DFT results

Q: What does DFT-LDA give for Ge3C (P3m1)?
A: The bulk modulus K is 103 GPa.

Q: What does r²SCAN+D3(BJ) give for In2BiSbS2 (Cm) (-2% uniaxial strain along [010])?
A: The E_strain is 2.248 meV atom⁻¹ and the uniaxial tensile stress (negative in compression) is -1.230 GPa.

Task: estimate the BEEF-vdW result for ordered Mg₀.₅Zn₀.₅RhGa (P3̄m1).
Answer: cell volume per atom 15.1 Å³ per atom

Q: What does DFT (r2SCAN) give for Pb2Sn2SeTe3 (R3m) (+0.5% biaxial strain in the (0001) plane)?
A: The E_strain is 0.841 meV atom⁻¹ and the half-trace of the in-plane stress tensor (compression negative) is 0.394 GPa.

Q: What does DFT-LDA give for Ga₂CrS₄ (P3̄m1) (+0.75% biaxial strain parallel to (0001))?
A: The electronic density of states near the Fermi level (within about 0.2 eV) is 0.600 states/eV per atom, the spin polarisation in the vicinity of the Fermi level is 52.49 % and the maximum site-projected spin moment is 2.912 μB.

Task: estimate the PET-OMAD-S (machine-learned potential) result for Ga5PAs4 (I-4m2).
Answer: polycrystalline shear modulus in the Voigt-Reuss-Hill approximation 38.21 GPa, isotropic Young's modulus in the Voigt–Reuss–Hill (VRH) scheme 96.17 GPa, c11 125.5 GPa, c12 24.48 GPa, c13 49.04 GPa and c33 100.8 GPa

Q: What does MACE-MPA-0 (machine-learned potential) give for CrPt5 (P4/mmm) (remark: without LO-TO splitting)?
A: The highest phonon wavenumber at q = 0 (without LO–TO splitting) is 243 cm⁻¹.

Task: estimate the DFT-LDA result for Cu6InAl (P-6m2).
Answer: electronic density of states near the Fermi level (within about 0.2 eV) 0.320 states/eV per atom

Q: What does TASK give for NiBaO₃ (P6₃mc)?
A: The theoretical energy band gap is 1.61 eV.

Task: estimate the PET-MAD-S 1.6 (machine-learned potential) result for SnZnMg (P6₃mc).
Answer: bulk modulus K 55 GPa

Q: What does MACE-MPA-0 (machine-learned potential) give for Ru₄V₃Hf (P4/mmm)?
A: The E_form is -0.33 eV/atom.

Task: estimate the HISS result for Ni₃CoSi₈ (Pm3̄m).
Answer: electronic density of states near the Fermi level (within about 0.4 eV) 0.095 states/eV per atom